Calculated properties

At the r2SCAN+rVV10 with HSE06 band edges level, P4/nmm Ba2OTe(001) on P41212 SiO2(001) shows a valence band step from the substrate to the film of 3.61 eV and a conduction band step from the substrate to the film of -1.53 eV.
According to r2SCAN+rVV10, the LaGaO3 (120) (orthorhombic perovskite structure)–Rh (111) interface (remark: this method failed a lab check: a work of adhesion's change between two substrates) has a work of separation of 1.62 J/m^2, a work of adhesion (limited to the metal's work of cohesion) of 1.62 J/m^2 and a contact angle of 113 deg.
At the r2SCAN+rVV10 level, GdTaO4 (010) covered by Al (100) (remark: this method failed a lab check: work of separation) shows a work of separation of 0.644 J/m^2.
At the HSE06 with r2SCAN's spin-orbit shift level, a bilayer with Bi2Se3 on top of HfSeS shows a theoretical Eg(bottom layer) of 1.41 eV and a theoretical Eg(top layer) of 0.915 eV.